Compound & Space group & Method & Remark & Electron mean free path at 295 K, as ρλ over the phonon-limited resistivity (along a) [nm] & Electron mean free path at 295 K, as ρλ over the phonon-limited resistivity (along b) [nm] & Electron mean free path at 295 K, as ρλ over the phonon-limited resistivity (along c) [nm] & Current-weighted electron mean free path at 295 K (along a) [nm] & Current-weighted electron mean free path at 295 K (along b) [nm] & Current-weighted electron mean free path at 295 K (along c) [nm] \\
\hline
Ti3B4 & Immm & RPBE + Boltzmann transport & the same calculation in r2SCAN missed its lab check & 9.88 & 10.9 & 10.7 & 11.2 & 11.9 & 11.5 \\